Calculated properties

r2SCAN+D3(BJ) run on BiSb5Se2Te7 (space group Cm), sheet, 1 layer finished: calculated E_gap = 0.83 eV
rSCAN run on 2H-AlP, (11-20) surface, 11.7 Å thick finished: conduction band minimum below the vacuum level = 3.90 eV
PBEsol run on Cs2Ga2Br3Cl3 (space group Fmm2) finished: lattice parameter along the a axis = 10.38 Å, lattice parameter b = 10.85 Å, c = 10.65 Å, calculated density = 4.163 g cm⁻³, average distance from each atom to its closest neighbor = 2.750 Å, shortest interatomic distance d_min = 2.385 Å
PBE run on hexagonal Ru2Sc (space group P6_3/mmc), neutral Ru vacancy (V_Ru) (site 2 of 2), Ru-rich limit, 36-atom supercell finished: E_form = 2.50 eV